DFT results

We ran DD-PBE0 on HSE06 geometries on an Y_{Hf}-F_{O} pair in o-HfO₂ [Pca2₁] (charge +1, spin 1/2, on the O site with 3 Hf at a mean 2.10 Å, about C1 symmetry, nucleus: Hf with 7 O at 2.09 to 2.23 Å, 2.12 Å from the atom with the most spin) (remark: the electron may be partly the host's own; the isotropic part lacks core polarization) and found that its isotropic hyperfine coupling constant of ¹⁷⁷Hf is -18.0 MHz and its dipolar ¹⁷⁷Hf hyperfine coupling constant T (A∥ = a_iso + 2T) is -0.61 MHz.